First-principles data

According to r²SCAN, BaSrCaAs2 (No. 11) has a density of 3.97 g/cm³ and a cohesive energy of 3.71 eV per atom.
According to r2SCAN+rVV10, BaCu2S2 (No. 12) has a density of 4.33 g/cm³, an energy above the lowest-energy combination of other phases of 70 meV atom⁻¹ and a cohesive energy of 4.40 eV per atom.
At the r2SCAN+rVV10 level, CaCuGaP2 (No. 156) shows a density of 4.21 g/cm³, an energy above the lowest-energy combination of other phases of 98 meV atom⁻¹ and a cohesive energy of 4.00 eV per atom.
At the r2SCAN+rVV10 level, ThTe3 (P21/m) shows a density of 7.15 g/cm³, an energy above the lowest-energy combination of other phases of -24 meV atom⁻¹ and a cohesive energy of 4.63 eV per atom. Experiment gives it a density of 7.4 g/cm³ (monoclinic, pycnometric).
According to r²SCAN, NaN2 (No. 123) has a density of 2.23 g/cm³, an energy above the lowest-energy combination of other phases of -27 meV atom⁻¹, a cohesive energy of 3.69 eV per atom and a N(EF) of 0.46 per eV per atom.
According to r2SCAN+U, Mn2O3(OH) (No. 12) has a density of 4.03 g/cm³ and an energy above the lowest-energy combination of other phases of 28 meV atom⁻¹.
At the r2SCAN+U level, dwornikite (NiSO4·H2O) shows a density of 3.34 g/cm³ and an energy above the lowest-energy combination of other phases of -41 meV atom⁻¹. In the lab, it shows a density of 3.357 g/cm³ (monoclinic, 293 K, X-ray density, powder X-ray diffraction).
At the r2SCAN+U level, Ni2PtO4 (No. 65) shows a density of 8.20 g/cm³.
At the r²SCAN level, TaCo2B4 (No. 71) shows a density of 9.72 g/cm³, a cohesive energy of 6.50 eV per atom and a N(EF) of 0.24 per eV per atom.
According to r2SCAN+rVV10, spinel CdIn2Se4 has a density of 5.92 g/cm³, an energy above the lowest-energy combination of other phases of -21 meV atom⁻¹ and a cohesive energy of 3.20 eV per atom. Experiment gives CdIn2Se4 (tetragonal pseudocubic, P-42m) a density of 5.54 g/cm³.
At the r²SCAN level, HfTa2B7 (No. 10) shows a density of 10.65 g/cm³, a cohesive energy of 7.31 eV per atom and a N(EF) of 0.11 per eV per atom.
At the r2SCAN+U level, Ca2UO4 (No. 55) shows a density of 6.21 g/cm³ and an energy above the lowest-energy combination of other phases of 33 meV atom⁻¹.
According to PBE, PbI2 (Cm) has a density of 5.18 g/cm³, an energy above the lowest-energy combination of other phases of 73 meV atom⁻¹ and a cohesive energy of 2.46 eV per atom. When PbI2 (P-3m1) is measured, the density is 6.16 g/cm³ (specific gravity) and the cohesive energy is 139.7 kcal/mol.
According to r²SCAN, Na4GeO4 (No. 114) has a density of 3.30 g/cm³, an energy above the lowest-energy combination of other phases of 42 meV atom⁻¹ and a cohesive energy of 4.00 eV per atom.
According to r²SCAN, ScNi4Sn (No. 216) has a density of 8.28 g/cm³, an energy above the lowest-energy combination of other phases of -21 meV atom⁻¹, a cohesive energy of 4.70 eV per atom and a N(EF) of 0.72 per eV per atom.
According to PBE, c-Na3SbS4 has a density of 2.77 g/cm³ and a cohesive energy of 3.04 eV per atom.